Computed values

With SevenNet-0+D3(BJ) (machine-learned potential), we obtain for substitutional Sb on the Sn site in Sn3HfS7Se in R3m (1 of 12 replaced) a ΔE_sub of 0.8 eV.
Calculations on substitutional Bi on the Hf site in ordered Hf0.2Ti0.8N in I4/mmm (1 of 5 replaced) with HSE yield a ΔE_sub of 9.5 eV.
Calculations on substitutional Rh on the Co site (12-fold site) in Co5CrAs in P4/mmm (1 of 20 replaced) with MACE-MPA-0 (machine-learned potential) yield a ΔE_sub of -0.1 eV.
Calculations on substitutional Ge on the P site (site 4 of 4) in GaIn2BP4 in Pm (1 of 16 replaced) with LDA yield a ΔE_sub of 0.3 eV.
Calculations on substitutional Pb on the Ge site (site 1 of 5) in GaTi4Ge7 in C2 (1 of 28 replaced) with SOGGA (remark: doubtful: it includes the strain energy of another functional's geometry) yield a ΔE_sub of 1.7 eV.
With OFR2, we obtain for Zn substituting for Ga (14-fold site) in Rh2NiGa3 in P4/mmm (1 in 12) (remark: doubtful: it includes the strain energy of another functional's geometry) a ΔE_sub of 0.0 eV.
With SevenNet-l3i5+D3(BJ) (machine-learned potential), we obtain for Hg substituting for Zn (site 1 of 4) in Cd2Zn4S3Se3 in Pm (1 in 8) a ΔE_sub of 1.2 eV.
With HSE, we obtain for substitutional Zn on the Ga site in GaBiTeO6 in P312 (1 of 6 replaced) (remark: doubtful: it includes the strain energy of another functional's geometry) a ΔE_sub of 3.3 eV.
Calculations on substitutional Pt on the Ni site in In2Ni3Se2 shandite (1 of 12 replaced) with HSE yield a ΔE_sub of -0.3 eV.
With GGA-PBEsol, we obtain for substitutional Cu on the Au site (11-fold site) in In2Au2Co in P3m1 (1 of 12 replaced) a ΔE_sub of 0.3 eV.
With WC, we obtain for substitutional Hf on the Ti site (site 3 of 4) in VTiO3 in P1 (1 of 8 replaced) (remark: not the ground state; doubtful: it includes the strain energy of another functional's geometry) a ΔE_sub of -0.3 eV.
With MACE-MPA-0 (machine-learned potential), we obtain for Cu substituting for Ni in MgNiSi3 in C2/m (1 in 10) a ΔE_sub of 1.4 eV.
Calculations on substitutional Be on the Si site in ringwoodite (Mg2SiO4) (1 of 4 replaced) with GGA-PBEsol yield a ΔE_sub of 6.7 eV.
With LDA, we obtain for substitutional Co on the Si site in wurtzite-derived BeSiN2 (1 of 8 replaced) (remark: doubtful: it includes the strain energy of another functional's geometry) a ΔE_sub of 6.3 eV.
Calculations on substitutional Hf on the Sc site (site 1 of 4) in In2ZrSc9 in P4/mmm (1 of 18 replaced) with GGA-PBEsol yield a ΔE_sub of 0.0 eV.
Calculations on substitutional Pd on the Ni site (4-fold site) in Ni3RhCa2Sb4 in C222 (1 of 9 replaced) with HSE yield a ΔE_sub of -0.9 eV.
Calculations on substitutional P on the As site (site 1 of 2) in Mo3K2As3 in P-6m2 (1 of 12 replaced) with GGA-PBEsol yield a ΔE_sub of -0.2 eV.
With LDA, we obtain for Ag substituting for Pd (12-fold site) in Pd5Al2 in C2/c (1 in 20) (remark: doubtful: it includes the strain energy of another functional's geometry) a ΔE_sub of 0.6 eV.
Calculations on substitutional Hf on the Ca site in InPdPtCa in F-43m (1 of 8 replaced) with r²SCAN (remark: doubtful) yield a ΔE_sub of -1.0 eV.
With r2SCAN+SOC, we obtain for substitutional Y on the Hf site (7-fold site) in Sn3AgHf5 in P63/mcm (1 of 20 replaced) (remark: doubtful: it includes the strain energy of another functional's geometry) a ΔE_sub of -0.5 eV.
Calculations on substitutional Hf on the La site in NiLaO3 in R-3c (1 of 8 replaced) with SOGGA (remark: doubtful: it includes the strain energy of another functional's geometry) yield a ΔE_sub of 0.5 eV.
Calculations on P substituting for As (next to 1 Al and 3 Ga) in GaAl5As3Sb3 in P3m1 (1 in 12) with LDA (remark: doubtful: it includes the strain energy of another functional's geometry) yield a ΔE_sub of 0.0 eV.
Calculations on substitutional Cd on the Mg site (site 2 of 6) in CuYMg4 in Cmmm (1 of 32 replaced) with HSE yield a ΔE_sub of -0.3 eV.
With HSE, we obtain for substitutional K on the Cs site (9-fold site) in Cs3HSe2O8 phase III (1 of 6 replaced) (remark: doubtful: the cells may differ in a second way, such as a distortion that only some of them made, so their differences needn't come from the stated change) a ΔE_sub of 0.1 eV.
With OFR2, we obtain for substitutional In on the Ga site in Ga2PdCa5 in Fmmm (1 of 8 replaced) (remark: doubtful: it includes the strain energy of another functional's geometry) a ΔE_sub of 0.2 eV.
With SevenNet-l3i5 (machine-learned potential), we obtain for substitutional Pt in ε-Fe (1 of 36 replaced) (remark: doubtful: it relaxed to a cell whose proportions differ from the given one's by over 8%) a ΔE_sub of -0.2 eV.
With SevenNet-0 (machine-learned potential), we obtain for substitutional Sb on the Ir site in IrGe4 in P3121 (1 of 6 replaced) a ΔE_sub of 2.4 eV.
Calculations on substitutional As on the Se site (next to 1 Cu, 2 Mn and 1 Rh) in RhMnCuSe4 in Imma (1 of 16 replaced) with GGA-PBEsol (remark: not the ground state) yield a ΔE_sub of 0.7 eV.
Calculations on substitutional Ga on the Al site (site 2 of 7) in ordered In0.125Al0.875As in R3m (1 of 21 replaced) with LDA (remark: doubtful: it includes the strain energy of another functional's geometry) yield a ΔE_sub of 0.4 eV.
With r2SCAN+SOC, we obtain for substitutional Pb on the In site (site 1 of 2) in In3Sr9O2 in P-3 (1 of 9 replaced) a ΔE_sub of -0.9 eV.
With GGA-PBEsol, we obtain for substitutional S on the N site (site 1 of 3) in ZrHfCN in P3m1 (1 of 9 replaced) a ΔE_sub of 1.9 eV.
Calculations on substitutional Ir on the Nb site (site 2 of 2) in NbSe2 in P63/mmc (1 of 12 replaced) with PET-MAD-S 1.6 (machine-learned potential) (remark: doubtful: it includes the strain energy of another functional's geometry) yield a ΔE_sub of 2.5 eV.